First-principles data

crystal; space group; system; theory; remark; result
Mg2Si; Fm-3m; [110] axis strained uniaxially by -0.75%; DFT (r2SCAN); -; "energy relative to the unstrained structure 0.451 meV atom⁻¹; uniaxial stress (+ tensile, − compressive) -0.911 GPa"
B1 PbSe; -; [001] axis strained uniaxially by -1%; DFT (PBEsol); -; "energy relative to the unstrained structure 1.298 meV atom⁻¹; uniaxial stress (+ tensile, − compressive) -1.454 GPa"
Ag; Fm-3m; shear strain of +4.5% between the [110] and [001] directions; AM05; doubtful; energy relative to the unstrained structure 3.493 meV atom⁻¹
CuAu-ordered InGaP2; P-4m2; +1% biaxial strain in the (001) plane; GFN1-xTB (tight binding); -; "energy relative to the unstrained structure 1.380 meV atom⁻¹; average in-plane normal stress (+ tensile, − compressive) 0.917 GPa"